First-principles data

crystal  space group  system  functional  remark  result
Hg2Ge2P3As  C2  -  PET-MAD-S 1.6 (machine-learned potential)  -  bulk modulus B 69 GPa
ZnHgMg2Se4  #121  -  PET-MAD-S 1.6+D3(BJ) (machine-learned potential)  without LO-TO splitting  highest phonon wavenumber at q = 0 (without LO–TO splitting) 294 cm^-1
In4CuAu  #123  -  GGA-PBEsol  -  DOS within ~0.4 eV of E_F 0.328 states/eV per atom
KNaCd2Bi2  P4mm  -  HSE  -  atomic volume 32.2 A^3/atom
Mg2SnK2Te4  #12  -  r²SCAN  -  formation energy -0.97 eV atom⁻¹
AlGaMgSeS2Te  #1  -1.6% biaxial strain in the (001) plane  r²SCAN  -  maximum first-shell bond length around sulfur 2.471 Å; strain along the (001) plane normal 1.987 %
TiRuO3  R-3  -  HSE  without LO-TO splitting  highest phonon wavenumber at q = 0 (without LO–TO splitting) 639 cm^-1
Mg3Al3Sb3SO2  Cm  -  SevenNet-l3i5 (machine-learned potential)  doubtful: the cell's symmetry or starting geometry may have kept it from a lower structure  formation energy -0.96 eV atom⁻¹
TaTlK2Se4  #121  -  HSE  -  cell length a 8.116 Å; c lattice constant 8.005 Å; density 4.909 g/cm^3; average nearest-neighbor distance ⟨d_NN⟩ 2.739 Å; average bond length from K to its 4 closest atoms 3.345 Å
Mo2HfSi2C5  #156  on the lattice of TiMo2Si2C5  MACE-MPA-0 (machine-learned potential)  -  lowest q = 0 optical phonon frequency ν_opt (minus sign if imaginary) -76.89 cm^-1
Nb2TaN3  #157  on the lattice of TaW2N3  r²SCAN  -  DOS within ~0.4 eV of E_F 0.298 states/eV per atom
IrGe  P213  -  DFT-LDA  -  DOS within ~0.2 eV of E_F 0.165 states/eV per atom
SnHfS4  #15  -  r²SCAN  -  hole conductivity effective mass (directional harmonic mean) 0.801 m0
Al4GaNAs4  #44  at 6 GPa  GFN1-xTB (tight binding)  without LO-TO splitting  highest phonon wavenumber at q = 0 (without LO–TO splitting) 582 cm^-1
VCdCu2S2Se2  #42  on the lattice of Cu2CdSnS2Se2  r²SCAN  -  average nearest-neighbor distance ⟨d_NN⟩ 2.378 Å; mean bond length between the V site and its 4 nearest neighbours 2.355 Å
3R-GaSe  -  +1.6% uniaxial strain along [11-20]  BEEF-vdW  -  ΔE vs. the undeformed cell 1.495 meV per atom; uniaxial tensile stress (negative in compression) 1.135 GPa